Computed values

HSE06 hybrid DFT run on Al4InP3Se3 (Pmm2) finished: theoretical direct gap E_g,dir = 2.144 eV
HSE06 hybrid DFT run on LuInS2 (P63/mmc) finished: theoretical direct gap E_g,dir = 2.343 eV, harmonic average of the effective mass of holes over crystal directions = 0.294 m_e
r2SCAN0 run on CdZnS2 (R3m), -2.4% uniaxial strain along [0001] finished: theoretical direct gap E_g,dir = 3.485 eV
HSE03 run on rhombohedral ordered MgS0.8Se0.2 (#160) finished: theoretical direct gap E_g,dir = 3.521 eV, harmonic average of the effective mass of holes over crystal directions = 0.709 m_e
DFT (PBEsol) run on rhombohedral NaClF2 (#166) finished: theoretical direct gap E_g,dir = 2.481 eV
HSE12s run on zinc-blende GaN, -1.2% biaxial strain in the (110) plane finished: theoretical direct gap E_g,dir = 3.293 eV [lab value: unstrained GaN (zincblende, F-43m): band gap 3.3 eV (0 K, direct)]
HSE06 hybrid DFT run on GeSi7 (P-4m2), +4.5% biaxial strain in the (001) plane finished: theoretical direct gap E_g,dir = 0.589 eV
HSE06 hybrid DFT run on hexagonal ordered Si0.5Ge0.5 (#187) finished: theoretical direct gap E_g,dir = 1.173 eV
GW (G0W0@HSE06) run on rhombohedral Na2PbCdCl6 (#146), +1.5% uniaxial strain along [1-100], other dimensions held finished: theoretical direct gap E_g,dir = 6.116 eV
rev-vdW-DF2 run on tetragonal MgB2GeN4 (#121), +2.4% uniaxial strain along [100], other dimensions held finished: theoretical direct gap E_g,dir = 3.127 eV
HSE06 hybrid DFT run on Sr3ZnO4 (I-42m) finished: theoretical direct gap E_g,dir = 3.907 eV
AM05 run on Al3GaC2O2 (Fmm2), -0.8% uniaxial strain along [010] finished: theoretical direct gap E_g,dir = 1.246 eV